We ran r2SCAN meta-GGA on Sc3Rh2PdSn3 (space group P-62m) and found that its permittivity at 633 nm (ε1) is 7.7 and its permittivity at 633 nm (ε2) is 22. When Li2Sr3 (space group P4_2/mnm, no. 136) is calculated with r2SCAN meta-GGA, the permittivity at 633 nm (ε1) is -8.5 and the permittivity at 633 nm (ε2) is 2.6. We ran r2SCAN meta-GGA on CaYZn10 (space group Pmmm, no. 47) and found that its permittivity at 633 nm (ε1) is 0.70 and its permittivity at 633 nm (ε2) is 25. We ran r2SCAN meta-GGA on Nb6NiIr (space group Pm-3, no. 200) and found that its permittivity at 633 nm (ε1) is -6.4 and its permittivity at 633 nm (ε2) is 38. When Hf2TaRu5B2 (space group P4/mbm, no. 127) is calculated with r2SCAN meta-GGA, the permittivity at 633 nm (ε1) is 23 and the permittivity at 633 nm (ε2) is 25. We ran r2SCAN meta-GGA on TbAl3 (space group R-3m) and found that its permittivity at 633 nm (ε1) is 2.5 and its permittivity at 633 nm (ε2) is 28. We ran r2SCAN meta-GGA on TaAlB4 (space group P6/mmm, no. 191) and found that its permittivity at 633 nm (ε1) is 8.3 and its permittivity at 633 nm (ε2) is 23. When TiRu3Ga2 (space group P4/mmm, no. 123) is calculated with r2SCAN meta-GGA, the permittivity at 633 nm (ε1) is 13 and the permittivity at 633 nm (ε2) is 13.